DFT results

formula	symmetry	method	volumetric mass density [g/cm³]	cohesive energy per atom [eV per atom]
triclinic C2 I2 O2 Ru1	P1̄, No. 2	r²SCAN+rVV10	4.25	5.02